{"formula": "orthorhombic VO", "sg": "Immm, No. 71", "xc": "PBE+U", "ρ [g/cm3]": 5.34, "measured": "VO (Fm-3m): density = 5.758 g/cm³"}
{"formula": "orthorhombic LiFe₂F₆", "sg": "I2₁2₁2₁, No. 24", "xc": "r2SCAN+U", "calculated direct gap E_g^dir [eV]": 1.02}
{"formula": "rhombohedral ordered Cs₀.₅K₁.₅O", "sg": "R-3m, No. 166", "xc": "HSE06 hybrid DFT", "calculated direct gap E_g^dir [eV]": 2.60, "ρ [g/cm3]": 2.98, "energy relative to competing phases [meV atom⁻¹]": 28}
{"formula": "monoclinic CoFeF₆", "sg": "P2/m, No. 10", "case": "transition: Néel", "xc": "r2SCAN+U fit to orders, Monte Carlo", "Néel temperature from energy mapping [K]": 558}
{"formula": "tetragonal MnCl₂", "sg": "I-42d, No. 122", "xc": "r2SCAN+U+rVV10", "largest altermagnetic band splitting [eV]": 0.10, "altermagnetic (AM) stabilisation energy ΔE = min(E_non-AM) − min(E_AM) [meV per magnetic atom]": 11.3}
{"formula": "LiLuSi", "sg": "P-62m", "xc": "r2SCAN meta-GGA", "rigidity modulus [GPa]": 56.9, "E [GPa]": 134}
{"formula": "cubic LiV₂O₄", "sg": "Fd-3m, No. 227", "xc": "r2SCAN meta-GGA", "ρ [g/cm3]": 4.15, "energy relative to competing phases [meV atom⁻¹]": 8, "cohesive energy [eV per atom]": 5.80, "DOS at E_F [per eV per atom]": 0.15}
{"formula": "trigonal LaHfSbO₆", "sg": "P-31c, No. 163", "xc": "DFT (PBE)", "volume [Å³/atom]": 15}
{"formula": "cubic K₂NiPtF₆", "sg": "Fm-3m, No. 225", "xc": "DFT (PBE)", "maximum on-site magnetic moment [Bohr magnetons]": 1.38, "magnetic polarization J [T]": 0.00}
{"formula": "tetragonal Ba₃Lu₂O₅S", "sg": "P4/mmm, No. 123", "xc": "r2SCAN meta-GGA", "incompressibility [GPa]": 82}
{"formula": "rhombohedral Zn₂FeAl₃O₈", "sg": "R-3m, No. 166", "xc": "r2SCAN+U", "ρ [g/cm3]": 4.81, "energy relative to competing phases [meV atom⁻¹]": 10}
{"formula": "Be2B", "sg": "P-62m", "xc": "DFT (PBE)", "total magnetic moment per atom [μB per atom]": 0.0}
{"formula": "orthorhombic MgFe₂SiN₄", "sg": "Pmn2₁, No. 31", "xc": "r2SCAN meta-GGA", "total magnetic moment per atom [μB per atom]": 0.0}
{"formula": "alpha-LiAlO₂", "sg": "R-3m, No. 166", "xc": "r2SCAN+rVV10", "total magnetic moment per atom [μB per atom]": 0.0}
{"formula": "tetragonal TaReN", "sg": "P4/nmm, No. 129", "xc": "r2SCAN meta-GGA", "volume [Å³/atom]": 12}
{"formula": "tetragonal CsNdRu₄As₄", "sg": "P4/mmm, No. 123", "xc": "DFT (PBEsol)", "volume [Å³/atom]": 21}